DFT results

baddeleyite-type HfO2, Si_Hf–V_O, O site with 3 Hf ligands, mean bond length 2.08 Å, net spin moment 1 μB when the charge is -1 and 0 μB when it is -2 by HISS (remark: such values missed their lab check) → vertical optical transition energy for electron ionization at q = -2 1.46 eV
a-InGaO (In:Ga = 2:1), O atom (neighbours In at 2.05 Å (which has 5 O), In at 2.06 Å (5 O), In at 2.16 Å (6 O); 2.6 Å from the defect) at an O vacancy (charge +2; the missing O was bonded to 4 In; nearest metals In at 2.3 Å, In at 2.4 Å, In at 2.5 Å, In at 2.8 Å and In at 3.0 Å), 1 eV broadening applied, energy calibrant: measured ZnO peak by r²SCAN with half a core hole (remark: such values missed their lab check; a learned potential made the glass) → oxygen K-edge absorption peak energy (5th of 5 peaks) 544.9 eV
C in Fd-3m, Mn on C's site, charge 0, spin 1/2, about D2d symmetry, nucleus: Mn with 12 C at 1.76 to 2.57 Å, part of the defect and with the most spin by HSE06 (remark: transition-metal guests' couplings missed their lab check; the orbital term is left out, and may be large) → principal value of A(⁵⁵Mn) with the smallest absolute value -161 MHz, ⁵⁵Mn A-tensor principal component (middle by magnitude) -161 MHz, ⁵⁵Mn principal hyperfine coupling constant (largest in magnitude) 242 MHz, core-polarization contribution to the ⁵⁵Mn isotropic hyperfine constant -260 MHz
α-Al2O3 in R-3c, Cd on Al's site, charge +1, spin 1, about C3 symmetry, nucleus: O with 3 Al at 1.88 to 2.01 Å and 1 Cd at 2.15 Å, with the most spin, mean of 3 alike by HSE06 → spin-up minus spin-down p occupation in the atom's PAW sphere 0.246 electrons